Computed values

formula & symmetry & case & theory & remark & substitution energy [eV] \\
\hline
RbMgBi & P4/nmm & Se substituting for Bi, 1 in 8 & PET-OMAD-S (machine-learned potential) & - & -1.3 \\
macedonite (PbTiO₃) & - & phosphorus on the lead site (P_Pb), 1 of 8 replaced & r2SCAN meta-GGA & - & 1.6 \\
Cd1 Se2 Te2 Zn3 & Pmm2, #25 & chlorine on the selenium site (Cl_Se) (next to 4 Zn), 1 of 8 replaced & r2SCAN+SOC & doubtful: it includes the strain energy of another functional's geometry & 1.2 \\
Mo1 Nb3 Ta1 & P-1, #2 & bismuth on the tantalum site (Bi_Ta), 1 of 6 replaced & optB88-vdW & doubtful: it includes the strain energy of another functional's geometry & 1.5 \\
Ba2NiOsO6 & Fm-3m & S substituting for O, 1 in 24 & HSE06 hybrid DFT & doubtful: it includes the strain energy of another functional's geometry & 2.2 \\
Co2 P2 Y1 & P-3m1, #164 & bismuth on the phosphorus site (Bi_P), 1 of 12 replaced & PET-OMat-S (machine-learned potential) & - & 3.1 \\
Ge6 Si1 Sn3 & Cm, #8 & carbon on the germanium site (C_Ge) (site 2 of 6), 1 of 18 replaced & HSE06 hybrid DFT & - & 2.6 \\
D024 TiPd₃ & P6₃/mmc, #194 & gold on the titanium site (Au_Ti) (site 2 of 2), 1 of 12 replaced & vdW-DF-cx & doubtful: it includes the strain energy of another functional's geometry & 1.7 \\
SrBiNO5 & P1 & Sn substituting for Bi, 1 in 4 & r2SCAN meta-GGA & - & 0.3 \\
Ag1 Cd2 In1 S4 & I-42m, #121 & aluminum on the indium site (Al_In), 1 of 5 replaced & r2SCAN meta-GGA & - & -1.3 \\
Hg2 S1 Te1 & I-42d, #122 & iodine on the sulfur site (I_S), 1 of 8 replaced & HSE06 hybrid DFT & doubtful: the k-mesh, or the interpolation on it, may be too coarse & 0.2 \\
C4 Nb3 Ta1 & Pm-3m, #221 & vanadium on the tantalum site, 1 of 4 replaced & GGA-PBEsol & doubtful & 0.7 \\
Ba5 O14 V5 & P-3m1, #164 & yttrium on the barium site (Y_Ba) (9-fold site), 1 of 5 replaced & r2SCAN meta-GGA & doubtful & 0.6 \\
Ge8SSe5Te2 & Pm & Ga substituting for Ge (site 6 of 8), 1 in 16 & rVV10 & doubtful: it relaxed to a cell whose proportions differ from the given one's by over 8% & 0.2 \\
Al5 Ga4 Zn1 & P-1, #2 & germanium on the gallium site (Ge_Ga) (site 2 of 2), 1 of 20 replaced & MACE-MPA-0 (machine-learned potential) & doubtful & 0.3 \\
Ga4Al2AsSb5 & P3m1 & Bi substituting for Sb (site 3 of 5), 1 in 20 & SCAN+rVV10 & doubtful: it includes the strain energy of another functional's geometry & 0.5 \\
Al4 Ga1 N8 Sc3 & Cm, #8 & strontium on the scandium site (Sr_Sc) (site 1 of 3), 1 of 6 replaced & HSE06 hybrid DFT & - & 5.5 \\
Ag2 In2 S1 Te3 & C2, #5 & arsenic on the sulfur site (As_S), 1 of 4 replaced & r2SCAN meta-GGA & - & 1.5 \\
Al2 Cu2 Pt1 Rh1 Ti2 & P-4m2, #115 & gallium on the platinum site (Ga_Pt), 1 of 4 replaced & vdW-DF-C09 & doubtful: it includes the strain energy of another functional's geometry & 1.7 \\
Al6 C3 N2 & R-3m, #166 & rhenium on the aluminum site (Re_Al) (next to 1 N), 1 of 24 replaced & r2SCAN+D3(BJ) & - & 4.3 \\
Al1 Cu2 Se2 Te1 & Cm, #8 & chlorine on the tellurium site (Cl_Te), 1 of 6 replaced & DFT-LDA & doubtful: it includes the strain energy of another functional's geometry & -1.1 \\
MgSc2Ru4Al & P4/mmm & Si substituting for Al, 1 in 4 & r2SCAN+SOC & doubtful: it includes the strain energy of another functional's geometry & -0.4 \\
alpha-NiMoO4 & C2/m & Au substituting for Mo (site 2 of 2), 1 in 4 & r2SCAN+rVV10 & - & 11.0 \\
Al1 C4 Zr6 & P2₁/m, #11 & lead on the aluminum site (Pb_Al), 1 of 4 replaced & GGA-PBEsol & - & 0.2 \\
O2 Pb1 & Pnma, #62 & gallium on the lead site (Ga_Pb), 1 of 8 replaced & r2SCAN meta-GGA & - & -0.1 \\
Ag1 B1 Hg2 Se4 & I-4, #82 & antimony on the mercury site (Sb_Hg) (site 1 of 2), 1 of 8 replaced & MACE-MPA-0 (machine-learned potential) & - & 0.7 \\
Cr2 Ga1 O8 Rb1 & C2/m, #12 & strontium on the rubidium site (Sr_Rb), 1 of 4 replaced & r2SCAN+rVV10 & doubtful: it includes the strain energy of another functional's geometry & -2.3 \\
fergusonite CaMoO₄ & - & scandium on the molybdenum site (Sc_Mo), 1 of 4 replaced & r2SCAN+rVV10 & - & 4.2 \\
orthorhombic BaTiO₃ & - & lutetium on the barium site (Lu_Ba), 1 of 8 replaced & r2SCAN+SOC & doubtful: it includes the strain energy of another functional's geometry & 0.4 \\
Al1 Ga3 P4 & I-42m, #121 & germanium on the gallium site (Ge_Ga) (site 2 of 2), 1 of 15 replaced & vdW-DF2 & doubtful: it includes the strain energy of another functional's geometry & 1.8 \\
Mg6Pd2Zn & P-3m1 & Cd substituting for Mg (next to 3 Mg, 3 Pd and 1 Zn), 1 in 24 & r2SCAN+SOC & doubtful: it includes the strain energy of another functional's geometry & 0.1 \\
YPtAg2 & I4/mmm & Cu substituting for Ag, 1 in 18 & GGA-PBEsol & - & 0.3 \\